Simulation summary

tetragonal (P42/nmc) phase of HfO2 doped with La on 6.25% of cation sites, with 1.56% of the O sites vacant for charge compensation, clamped to the polar phase's (001) plane at 0% biaxial strain, in its own lowest orientation, one quasi-random Hf30La2O63 cell by r2SCAN+rVV10 (remark: not checked against measurements; the tetragonal cell is distorted, and is tetragonal only on average) -> minimum pseudocubic lattice parameter 5.043 Å, bpc (apc ≤ bpc ≤ cpc) 5.132 Å, length of the longest pseudocubic cell edge 5.263 Å
ZrO2:Ga (Pca2₁, 6.25% cation-site substitution, 1.56% of O sites vacant for charge balance), clamped to the polar phase's (001) plane at -3% biaxial strain, in its own lowest orientation, one quasi-random Zr30Ga2O63 cell by DFT (LDA) (remark: not checked against measurements) -> minimum pseudocubic lattice parameter 4.857 Å, bpc (apc ≤ bpc ≤ cpc) 5.041 Å, length of the longest pseudocubic cell edge 5.263 Å